Simulation summary

compound, system, functional, remark, result
the reaction Ni(acac)2* → Ni(acac)* + acac* on Ni/Si-terminated NiSi(111) precovered with 3.9 I per nm², "1.54 nm² cell, acac: acetylacetonate", RPBE//rev-vdW-DF2, "no saddle, and the path may rise further; DFT didn't follow the whole path; the reactant is unbound in this method, so this means little", "barrier along the proposed path, relative to the adsorbed reactant 0.16 eV"
Si3H8* → SiH3SiH2SiH2* + H* on Co/Si-terminated CoSi(100) with 1.3 iPr-amd per nm², "1.56 nm² cell, iPr-amd: N,N'-diisopropylacetamidinate", RPBE//rev-vdW-DF2, "an adsorbate has partly split; an adsorbed state may be short-lived; it may split as it lands; no saddle, as the path falls straight to the products", "barrier along the proposed path, relative to the adsorbed reactant 0.19 eV"
reaction Ru(dmbd)(CO)3* → Ru(dmbd)(CO)2* + CO* on Ru(10-15) precovered with 5.9 CO per nm², "1.69 nm² cell, dmbd: 2,3-dimethylbutadiene", RPBE//rev-vdW-DF2, "no saddle, and the path may rise further", "barrier along the proposed path, relative to the adsorbed reactant 0.16 eV"
the reaction ScCp3* → Sc(cyclo[CCHCHCHCH])Cp2* + H* on Al/Sc-terminated Al3Sc(111) precovered with 10.3 Sc per nm², 2.03 nm² cell, rev-vdW-DF2, "this method missed its lab check on clean surfaces' barriers; an adsorbed state may be short-lived; it may split as it lands; the barrier may be far too high, as the top wasn't joined to the reactant; no saddle, as the path falls straight to the products; further bonds break past the saddle", "barrier along the proposed path, relative to the adsorbed reactant 0.38 eV"
decomposition of Zn(Me-amd)(C2H5)* to Zn(C2H5)* + Me-amd* on the (111) face of Ni, "Me-amd: N,N'-dimethylacetamidinate", rev-vdW-DF2, this method missed its lab check; no saddle was found on the path, "barrier along the proposed path, relative to the adsorbed reactant 0.00 eV; Ea,app along the proposed path (gas-phase reactant as reference) -2.53 eV"
reaction MoO2(acac)2* → MoO(acac)2* + O* on Mo(321) precovered with 7.8 O per nm², "1.67 nm² cell, acac: acetylacetonate", rev-vdW-DF2, "this method missed its lab check on clean surfaces' barriers; the barrier may be far too high, as the top wasn't joined to the reactant; no saddle, as the path falls straight to the products", "barrier along the proposed path, relative to the adsorbed reactant 0.36 eV; Ea,app along the proposed path (gas-phase reactant as reference) -3.19 eV"
surface reaction Al(CH3CH(CH2)CH3)2I(ads) → Al(CH3CH(CH2)CH3)2(ads) + I(ads) on Al3Ti(110) with Al termination, -, rev-vdW-DF2, "this method missed its lab check; no saddle, as the path falls straight to the products; further bonds break past the saddle; the top lies below the separated reactants or products", "barrier along the proposed path, relative to the adsorbed reactant -0.01 eV"
the reaction Si3H8* → SiH3SiH2* + SiH3* on Si-terminated MnP-type RhSi(011) (axes b < a < c) precovered with 4.4 CH2CHCH2 per nm², 1.58 nm² cell, RPBE//rev-vdW-DF2, "no saddle, and the path may rise further; the reactant is unbound in this method, so this means little", "barrier along the proposed path, relative to the adsorbed reactant 2.76 eV"
*SiI4 → *SiI3 + *I on the Si/Ti-terminated Ti5Si3(0001) facet, -, optB88-vdW//rev-vdW-DF2, "the same calculation in rev-vdW-DF2 missed its lab check; the program warned about an electronic state; an earlier saddle may be higher; it probably has a faster way to split; no saddle, and the path may rise further", "barrier along the proposed path, relative to the adsorbed reactant 0.00 eV; Ea,app along the proposed path (gas-phase reactant as reference) -2.38 eV"